DFT results

## Ni3Nb2Mg (space group P4/mmm)
DFT-PBEsol results
remark: without LO-TO splitting
highest zone-center phonon frequency: 290 cm⁻¹